Calculations on the reaction MoBr4(g) + 1/2 Si2H6(g) → Mo(s) + SiBr4(g) + 3/2 H2(g) with r²SCAN+rVV10//rev-vdW-DF2 (remark: this method missed its lab check, putting depositions too far uphill) yield an electronic reaction energy of -1.97 eV, a reaction free energy with each gas at 1 bar (200 °C) of -2.28 eV, a reaction free energy with each gas at 1 bar (300 °C) of -2.33 eV and a reaction free energy with each gas at 1 bar (400 °C) of -2.39 eV.
With r²SCAN+rVV10//rev-vdW-DF2, we obtain for the reaction Ni(iPr-amd)2(g) + Si2H6(g) → NiSi2(s) + 2 CH3CH(CH3)NC(CH3)NC(CH3)CH3(g) + 4 H2(g) (iPr-amd: N,N'-diisopropylacetamidinate) (remark: this method missed its lab check, putting depositions too far uphill) an electronic reaction energy of -0.51 eV, a reaction free energy with each gas at 1 bar (200 °C) of -3.52 eV, a reaction free energy with each gas at 1 bar (300 °C) of -4.06 eV and a reaction free energy with each gas at 1 bar (400 °C) of -4.60 eV.